Calculated properties

compound, system, theory, remark, result
clean Ru(0001) surface, "reaction AlH3(NMe3) → AlH2(NMe3)* + H* (AlH3(NMe3) = trihydrido(trimethylamine)aluminium) at a full inhibitor layer of butanethiol (bound by BuSH → C4H9S* + ½ H2; 5.7 per nm²), less one molecule per cell,, 1.57 nm² cell, gas at 10 Pa", transition-state theory on rev-vdW-DF2//r²SCAN+rVV10, "not checked against measurements; from a constrained structure, not a true saddle; other bonds change too; the top may be a constrained point on the way into the layer; with estimated vibrations", "log10 of the net rate per site in s⁻¹, ignoring competing reactions (150 °C) -2.0; log10 of the net rate per site in s⁻¹, ignoring competing reactions (250 °C) -1.7; log10 of the net rate per site in s⁻¹, ignoring competing reactions (350 °C) -1.4"
clean TiN (100) facet, "reaction [C2H3O2]* + Mo(CO)6 → [C2H3O2]Mo(CO)5* + CO at a full inhibitor layer of acetic acid (bound by AcOH → C2H3O2* + ½ H2; 5.6 per nm²), 1.78 nm² cell, gas at 10 Pa", transition-state theory on r²SCAN+rVV10, not checked against measurements; other bonds change too; with estimated vibrations, "log10 of the net rate per site in s⁻¹, ignoring competing reactions (150 °C) -23.7; log10 of the net rate per site in s⁻¹, ignoring competing reactions (250 °C) -19.6; log10 of the net rate per site in s⁻¹, ignoring competing reactions (350 °C) -16.7"
amorphous HfO2 with 6.7 OH per nm², "reaction O-H* + Hf(NMe2)4 → O-Hf(NMe2)3* + HNMe2 (Hf(NMe2)4 = tetrakis(dimethylamido)hafnium) at a full inhibitor layer of dichlorodimethylsilane (bound by SiMe2Cl2 + H* → SiC2H6Cl* + HCl; 3.3 per nm²), less one molecule per cell,, 1.19 nm² cell", optB88-vdW//r²SCAN+rVV10, not checked against measurements; one patch of a glass that a learned potential made, reaction energy (from the separated reactants to the adsorbed products) -1.37 eV; reaction energy (from the separated reactants to the separated products) -1.18 eV
clean Cu(110) surface, "tricarbonyl(trimethylenemethane)ruthenium adsorbed on a full inhibitor layer of (dimethylamino)trimethylsilane (bound by SiMe3(NMe2) → SiC5H14N* + ½ H2; 1.9 per nm²), less one molecule per cell,, 1.08 nm² cell", r²SCAN+rVV10, not checked against measurements, molecular adsorption energy (negative if bound) -2.18 eV
"methylated amorphous SiO2 (a model of SiOCH), with 2.8 Si-CH3 and 1.4 OH per nm²", "reaction [C9H17N2]* + Ru(tmm)(CO)3 → [C9H17N2]Ru(tmm)(CO)2* + CO (Ru(tmm)(CO)3 = tricarbonyl(trimethylenemethane)ruthenium) at a full inhibitor layer of 1,3-diisopropylimidazol-2-ylidene (bound by IiPr + H* → C9H17N2*; 0.7 per nm²), 1.45 nm² cell", r²SCAN+rVV10, "not checked against measurements; a product has no bond to the surface, and might desorb; one patch of a glass that a learned potential made; the slab may have a lower form", reaction energy (from the separated reactants to the adsorbed products) 1.60 eV
clean W(110) surface, "MoCl5 adsorbed on a full inhibitor layer of octylphosphonic acid (bound by OctPO3H2 → PC8H18O3* + ½ H2; 5.4 per nm²), 1.48 nm² cell", transition-state theory on r²SCAN+rVV10, "not checked against measurements; each molecule is taken to wait as the bound ion; the adsorbed precursor is ionized, so this holds only at about one per cell; with estimated vibrations", Arrhenius activation energy of molecular desorption (400 °C) 1.56 eV; log10 of the prefactor of molecular desorption in s⁻¹ (400 °C) 16.8; log10 of the rate constant of molecular desorption in s⁻¹ (250 °C) 1.8; log10 of the rate constant of molecular desorption in s⁻¹ (400 °C) 5.2; log10 of the rate constant of molecular desorption in s⁻¹ (550 °C) 7.3
clean Mo(110) surface, "reaction C6H5* + H2 → C6H6 + H* at a full inhibitor layer of C6H6 (bound by C6H6 → C6H5* + ½ H2; 2.6 per nm²), 1.54 nm² cell, gas at 10 Pa", transition-state theory on r²SCAN+rVV10, this method missed its lab check on layers' densities and losses, Arrhenius activation energy of desorption of the gaseous product (250 °C) 2.32 eV; log10 of the prefactor of desorption of the gaseous product in s⁻¹ (250 °C) 17.4; log10 of the rate constant of desorption of the gaseous product in s⁻¹ (250 °C) -5.0
"amorphous WO3 with 4.1 OH per nm² (a model of tungsten's native oxide), carrying the product of O-H* + MoOF4 → O-MoOF3* + HF", "reaction MoOF3* + H2 → MoHOF2* + HF, 1.46 nm² cell, gas at 10 Pa", transition-state theory on ωB97M-V//r²SCAN+rVV10, not checked against measurements; one patch of a glass that a learned potential made; the precursor's own reaction is doubtful, "log10 of the net rate per site in s⁻¹, ignoring competing reactions (150 °C) -15.9; log10 of the net rate per site in s⁻¹, ignoring competing reactions (250 °C) -12.4; log10 of the net rate per site in s⁻¹, ignoring competing reactions (350 °C) -9.9; log10 of the net rate per site in s⁻¹, ignoring competing reactions (450 °C) -8.2"
"NH2/H-terminated Si(100)-(2×1) (one of each per dimer, all NH2 on the same side of the dimer row)", "reaction N-H* + Hf(MeCp)2Me(OMe) → N-Hf(MeCp)2(OMe)* + CH4 (Hf(MeCp)2Me(OMe) = methoxo(methyl)bis(methylcyclopentadienyl)hafnium), 1.18 nm² cell, gas at 10 Pa", transition-state theory on r²SCAN+rVV10, this method missed its lab check on sticking probabilities; crowded by its periodic images, "log10 of the net rate per site in s⁻¹, ignoring competing reactions (150 °C) -7.4; log10 of the net rate per site in s⁻¹, ignoring competing reactions (250 °C) -6.8; log10 of the net rate per site in s⁻¹, ignoring competing reactions (350 °C) -6.3; log10 of the net rate per site in s⁻¹, ignoring competing reactions (450 °C) -6.0"
clean C54-TiSi2(001) relative to a-SiO2 with a surface coverage of 4.1 OH nm⁻², "initial uptake of methoxo(methyl)bis(methylcyclopentadienyl)hafnium with no inhibitor, precursor at 10 Pa", transition-state theory on r²SCAN+rVV10 (no better than guessing on published processes), "this method missed its lab check on sticking probabilities; first steps on ideal surfaces, not a film's selectivity; one patch of a glass that a learned potential made; the reference surface relaxed to a lower form; the slab has a lower form; this approach missed its lab check on selectivity; uptake on TiSi2(001) may be too high", log10 of the uptake rate on TiSi2(001) over that on SiO2 (150 °C) 0.1; log10 of the uptake rate on TiSi2(001) over that on SiO2 (250 °C) 0.8; log10 of the uptake rate on TiSi2(001) over that on SiO2 (350 °C) 1.8
"Si0.5Ge0.5(100) with Si-OH and Ge-H on every dimer, zigzagging between the two sides of the row", "reaction Ge-H* + Ru(tmm)(CO)3 → Ge-Ru(CO)3(tmm·H)* (Ru(tmm)(CO)3 = tricarbonyl(trimethylenemethane)ruthenium), 1.22 nm² cell, gas at 10 Pa", transition-state theory on r²SCAN+rVV10, this method missed its lab check on sticking probabilities; one random arrangement of the alloy, "log10 of the net rate per site in s⁻¹, ignoring competing reactions (150 °C) -14.3; log10 of the net rate per site in s⁻¹, ignoring competing reactions (250 °C) -11.7; log10 of the net rate per site in s⁻¹, ignoring competing reactions (350 °C) -9.9; log10 of the net rate per site in s⁻¹, ignoring competing reactions (450 °C) -8.9"